DFT results

Calculations on interstitial H (charge -1; 0.2 Å into the amorphous SiO2 from the interface at the C face (000-1) of 4H-SiC; nearest its centre are H at 0.0 Å, C at 1.1 Å and O at 2.2 Å) in a stack of nitrided SiO2/4H-SiC (polar faces) with PBEsol on HSE06 geometries (remark: atoms' shifts narrowly missed their lab check; one small model of the interface; atoms move off their sites) yield a Si 2p ΔBE due to the defect (initial state, single atom, r = 3.4 Å from the defect centre) of -0.37 eV, a Si 2p ΔBE due to the defect (initial state, single atom, r = 3.5 Å from the defect centre) of -0.28 eV and an O 1s ΔBE due to the defect (initial state, single atom, r = 3.5 Å from the defect centre) of -0.33 eV.